an O vacancy with added 2 H near the interface of amorphous HfO2 on amorphous SiO2, 5.5 Å into the amorphous HfO2 from interface 1 by HISS (remark: one site in one model; not checked against measurements) => binding energy against dissociation into 2 free H atoms (positive = bound), with charge +1 conserved 4.46 eV, binding energy against dissociation into 2 free H atoms (positive = bound), with charge 0 conserved 6.48 eV, −ΔE for the capture of 2 free H atoms, E_F at the CBM of a-HfO2 6.48 eV
complex of one nitrogen vacancy and 2 hydrogen atoms near the interface of Si3N4 on Si(001), d_int = 0.3 Å (in a-Si3N4, from interface #1) by r2SCAN (remark: one site in one model; the carrier is trapped on other atoms nearby; the defect moves or rebonds away from this site; the passivant doesn't stay bonded at the defect; a nearby site is lower; a lower state of another sort isn't counted; includes a wider rearrangement of the stack; not checked against measurements) => binding energy against dissociation into 2 free H atoms (positive = bound), with charge 0 conserved 6.55 eV
V_O–2H complex near the Al2O3/Ga-terminated GaAs(001) interface, 0.1 Å into the amorphous Al2O3 from interface 1, the upper cation-terminated (001) face of GaAs against Al2O3 by HSE06 (remark: one site in one model; includes a wider rearrangement of the stack; a lower structure may be missing; not checked against measurements) => binding energy against dissociation into 2 free H atoms (positive = bound), with charge +2 conserved 3.66 eV, E_b relative to 2 isolated H atoms (E_b > 0 if bound), E_F at midgap of GaAs 3.66 eV, binding energy relative to 2 free H atoms (positive if bound), Fermi level at the CBM of GaAs 4.29 eV